Compound & Symmetry & Functional & Superconducting Tc within the isotropic approximation to Eliashberg theory [K] \\
\hline
hexagonal NaSe3Zr2 & #187 & isotropic Eliashberg theory in PBEsol & 0.8 \\
MgPt & P4/mmm & isotropic Eliashberg theory in PBEsol & 0.0 \\
tetragonal BiMg3Pd2 & #123 & isotropic Eliashberg theory in PBEsol & 0.4 \\
cubic TiZn7 & #225 & isotropic Eliashberg theory in PBEsol & 0.6 \\
tetragonal GeSbZr & #129 & isotropic Eliashberg theory in PBEsol & 0.0 \\
tetragonal Cd2Pd2Ra & #139 & isotropic Eliashberg theory in PBEsol & 0.0 \\
rock-salt BiY & #225 & isotropic Eliashberg theory in PBEsol & 0.0 \\
tetragonal CuH2Pd2 & #139 & isotropic Eliashberg theory in PBEsol & 0.6 \\